Calculated properties

Q: What does DFT-r2SCAN give for ZrRu17 (C2/m, No. 12) (middle pair)?
A: The minimum Zr–Zr separation is 3.728 Å.

Q: What does DFT-r2SCAN give for ZrV7C4S4 (C2/m, No. 12) (close pair)?
A: The minimum Zr–Zr separation is 3.002 Å.